Calculated properties

According to HISS, the vacancy–Zr complex (V_O–Zr_Hf) in baddeleyite-type HfO₂ (O site with 4 Hf ligands, mean bond length 2.20 Å, net spin moment 0 μB when the charge is 0 and 1 μB when it is -1) (remark: such barriers missed their lab check, and real ones can be far lower) has a classical electron-capture energy barrier from the crossing of the configuration-coordinate curves, initial charge 0 of 0.00 eV and a ΔEb for e⁻ capture (Marcus), initial charge state 0 of 0.01 eV. At the DFT (r2SCAN) level, interstitial Si in 4H-SiC (P63mc) (net spin 0 μB at charge +4 and 1 μB at charge +3, in a metastable form at charge +4) (remark: one charge is never the lowest (negative U); one charge would lose its carrier to a band; such barriers missed their lab check, and real ones can be far lower) shows a hole capture barrier Eb (classical, CCD, initial charge state q = +3) of 0.35 eV and an Eb (Marcus), hole capture, q = +3 of 0.35 eV. According to hybrid DFT (HSE06), a Zn-site vacancy (V_Zn) in indium gallium zinc oxide InGaZnO₄ (P2/m) (no cation disorder, net spin moment per supercell 1 μB in charge state -1 and 0 μB in charge state -2) (remark: one charge is never the lowest (negative U); the carrier changes its orbital on the way; such barriers missed their lab check, and real ones can be far lower) has a classical electron-capture energy barrier from the crossing of the configuration-coordinate curves, initial charge -1 of 0.12 eV, a ΔEb for e⁻ capture (Marcus), initial charge state -1 of 0.25 eV and an Eb (Marcus), hole capture, q = -2 of 0.01 eV. According to hybrid DFT (HSE06), interstitial Sc in diamond cubic Si (Fd-3m) (net spin 0 μB at charge +3 and 1 μB at charge +2) (remark: such barriers missed their lab check, and real ones can be far lower) has a hole capture barrier Eb (classical, CCD, initial charge state q = +2) of 0.01 eV and an Eb (Marcus), hole capture, q = +2 of 0.01 eV.